r2SCAN+rVV10 gives Ir(001)/NbSi₂(112̄1) an equilibrium interface separation deq of 1.58 Å. r2SCAN+rVV10 gives V(110) on TiO2(100) (rutile structure) an equilibrium interface separation deq of 1.24 Å. r2SCAN+rVV10 predicts that Ir(001) on TiO2(110) (brookite structure) has an equilibrium interface separation deq of 1.92 Å. r2SCAN+rVV10 gives Co(0001) on LaGaO3(100) (orthorhombic perovskite structure) an equilibrium interface separation deq of 1.30 Å. r2SCAN+rVV10 predicts that Al₃Sc(111)/ZrC(110) has an equilibrium interface separation deq of 2.03 Å. r2SCAN+rVV10 gives Co(0001)/BaWO₄(001) an equilibrium interface separation deq of 1.55 Å. r2SCAN+rVV10 gives CuZn(110)/YF₃(001) an equilibrium interface separation deq of 2.32 Å. r2SCAN+rVV10 predicts that Rh(111)/YAlO₃(010) has an equilibrium interface separation deq of 1.96 Å. r2SCAN+rVV10 predicts that Be(0001)/Cu₂O(111) has an equilibrium interface separation deq of 0.76 Å. r2SCAN+rVV10 predicts that Mo(110)/TiO2-ended BaTiO₃(001) has an equilibrium interface separation deq of 1.84 Å. r2SCAN+rVV10 predicts that Ta(110)/YAlO₃(100) has an equilibrium interface separation deq of 1.89 Å. r2SCAN+rVV10 predicts that Sn(100)/N-ended Ti₃AlN(001) has an equilibrium interface separation deq of 2.12 Å. r2SCAN+rVV10 gives Al(111)/LiCl(110) an equilibrium interface separation deq of 2.93 Å. r2SCAN+rVV10 predicts that TiAl(101)/ZrO2-ended BaZrO₃(001) has an equilibrium interface separation deq of 1.55 Å. r2SCAN+rVV10 predicts that TiAl(101) on Al2O3(0001) (corundum structure) has an equilibrium interface separation deq of 2.12 Å. r2SCAN+rVV10 predicts that Hf(0001)/graphite-structured C(0001) has an equilibrium interface separation deq of 2.13 Å.